Calculated properties

the reaction MoO2I2* + AlH2* → AlH2I* + MoO2I* on Mo(110)
functional: harmonic transition-state theory on optB88-vdW//rev-vdW-DF2
remark: the same calculation in rev-vdW-DF2 missed its lab check on barriers; a bond is so stretched that an adsorbate may be little more than its pieces; no saddle, and the path may rise further
log10 of the backward rate constant in s⁻¹ (300 °C, per site at unit coverages): 0.7

elementary step SiHCl* + * → SiCl* + H* on tetragonal MoSi2(112) with Si termination
functional: harmonic transition-state theory on optB88-vdW//rev-vdW-DF2
remark: the same calculation in rev-vdW-DF2 missed its lab check on barriers; the surface itself rearranges; the barrier may be too low, as DFT didn't follow the whole path
log10 of the backward rate constant in s⁻¹ (300 °C, per site at unit coverages): 6.8

splitting of chemisorbed NbI2 into adsorbed NbI and an iodine adatom on Si-terminated NbSi2(10-12)
functional: harmonic transition-state theory on rev-vdW-DF2
remark: this method missed its lab check on barriers
log10 of the backward rate constant in s⁻¹ (300 °C, per site at unit coverages): 10.3

elementary step Me-amd_ads + H2O2_ads → HMe-amd_ads + OOH_ads on the (111) facet of Cu, HMe-amd: N,N'-dimethylacetamidine, Me-amd: N,N'-dimethylacetamidinate
functional: harmonic transition-state theory on RPBE//rev-vdW-DF2
log10 of the backward rate constant in s⁻¹ (300 °C, per site at unit coverages): 9.1

Cl transfer from Al(CH3CH(CH2)CH3)2Cl* to the Al/Rh-terminated RhAl(110) surface to give Al(CH3CH(CH2)CH3)2* and Cl*
functional: harmonic transition-state theory on optB88-vdW//rev-vdW-DF2
remark: the same calculation in rev-vdW-DF2 missed its lab check on barriers
log10 of the backward rate constant in s⁻¹ (300 °C, per site at unit coverages): 10.1
log10 of the reaction probability per collision from the gas (300 °C): 0.0

the reaction SiBr3Cl* → SiBr2Cl* + Br* on Si/Ti-terminated C54-TiSi2(131) (axes a < b < c)
functional: harmonic transition-state theory on RPBE//rev-vdW-DF2
remark: it probably has a faster way to split; no saddle, as the path falls straight to the products; a reactant or product has no intact minimum
log10 of the backward rate constant in s⁻¹ (300 °C, per site at unit coverages): -7.4

the reaction Ru(C6H6)(tmm)* → Ru(cyclo[CCHCHCHCHCH])(tmm)* + H* on Ru(0001), tmm: trimethylenemethane
functional: harmonic transition-state theory on RPBE//rev-vdW-DF2
log10 of the backward rate constant in s⁻¹ (300 °C, per site at unit coverages): -10.5
log10 of the reaction probability per collision from the gas (300 °C): -11.1

the reaction AlH2* → AlH* + H* on Rh(111)
functional: harmonic transition-state theory on optB88-vdW//rev-vdW-DF2
remark: the same calculation in rev-vdW-DF2 missed its lab check on barriers
log10 of the backward rate constant in s⁻¹ (300 °C, per site at unit coverages): 12.8

reaction Al(acac)(CH3)* → Al(acac)* + CH3* on Al-terminated θ-CuAl2(001) precovered with 10.9 O per nm², 1.46 nm² cell, acac: acetylacetonate
functional: harmonic transition-state theory on r²SCAN+rVV10//rev-vdW-DF2
remark: the same calculation in rev-vdW-DF2 missed its lab check on clean surfaces' barriers; the surface itself rearranges; the layer rearranges into a lower form than its reference; an adsorbed state may be short-lived; the layer has a lower arrangement that the search missed; the barrier may be too high, as the path starts above the reactants' lowest state; counts from the reactant's rearranged layer; the top may be too high, as its layer is in a higher form than the reactant's; may include a further rebuilding of the surface; the path may rise further; only an estimate, as no saddle converged
log10 of the backward rate constant in s⁻¹ (300 °C, per site at unit coverages): -6.0